Simulation summary

When ScCu2GaO4 (No. 164) (on the lattice of ScCu2InO4) is calculated with SevenNet-l3i5+D3(BJ) (machine-learned potential), the minimum optical phonon frequency ω_min at the Γ point (imaginary modes negative) is 57.23 cm-1.
We ran GGA-PBEsol on α-GeTe and found that its minimum optical phonon frequency ω_min at the Γ point (imaginary modes negative) is 69.24 cm-1.